First-principles data

[HSE06] β-silicon nitride, point defect Rh_Si: nearest-neighbor Rh-N distance (charge state +1) = 1.80 Å, Rh displacement from the ideal lattice site, charge state +1 = 0.23 Å, nearest-neighbor Rh-N distance (charge state 0) = 1.84 Å, Rh displacement from the ideal lattice site, charge state 0 = 0.32 Å, nearest-neighbor Rh-N distance (charge state -1) = 1.91 Å, Rh displacement from the ideal lattice site, charge state -1 = 0.28 Å